Crystal	Symmetry	System	Method	Remark	Result
InGaAs₂	-	Ga primary knock-on atom (PKA), ZB with CuAu ordering, 4 As nearest neighbours, 144-atom cell, 0 K, PKA direction [-0.61 -1 0.69], 12° off the nearest-neighbour bond, straight-line miss distance 0.5 Å at the As atom 2.4 Å ahead	r2SCAN molecular dynamics	-	peak kinetic energy of any non-PKA atom (17.2 eV recoil) 12.0 eV
InGaZnO4	-	recoiling O atom, layered, Ga/Zn-ordered structure, axes b < a < c, bonded to 1 Ga and 3 In, 182-atom cell at 0 K, kicked along [-1 0.76 0.51], 20° from pointing at a bonded neighbour, on a line that passes 0.8 Å from the In atom 2.1 Å ahead	r2SCAN molecular dynamics	may be off, as a trajectory didn't conserve energy well	peak kinetic energy of any non-PKA atom (29.7 eV recoil) 6.1 eV
WS₂	-	W primary knock-on atom (PKA), 2H polytype, bonded to 6 S, 150-atom supercell at 0 K, r2SCAN+rVV10 lattice, recoil along [-1 0.73 0.27 -0.02], 55° off a bond direction, passing 0.8 Å from the W atom 3.1 Å ahead	r2SCAN molecular dynamics	-	peak kinetic energy of any non-PKA atom (6.91 eV recoil) 0.4 eV; peak kinetic energy of any non-PKA atom (11.9 eV recoil) 1.9 eV; peak kinetic energy of any non-PKA atom (17.2 eV recoil) 4.2 eV; peak kinetic energy of any non-PKA atom (20.6 eV recoil) 5.9 eV; peak kinetic energy of any non-PKA atom (24.8 eV recoil) 8.1 eV; peak kinetic energy of any non-PKA atom (29.7 eV recoil) 10.7 eV
cubic GaSb	F4̄3m	Sb primary knock-on atom (PKA), 144-atom cell, T = 0 K, struck atom bound to 4 Ga atoms, initial momentum tilted about 3° from [111] and 68° from the direction of a bonding partner, Ga atom 4.5 Å forward along the recoil axis at a lateral offset of 2.3 Å	r2SCAN molecular dynamics	-	peak kinetic energy of any non-PKA atom (14.3 eV recoil) 0.7 eV